Task: estimate the DD-PBE0 on HSE06 geometries result for the Nb-vacancy pair (Nb_Hf–V_O) in monoclinic hafnium dioxide (spin-1 defect with charge -1, at the oxygen site surrounded by 4 hafnium atoms at an average of 2.20 Å, symmetry close to C1).
Answer: integrated spin density summed over all Hf sites 0.12 electrons, integrated spin density summed over all Nb sites 1.47 electrons and integrated spin density summed over all O sites 0.41 electrons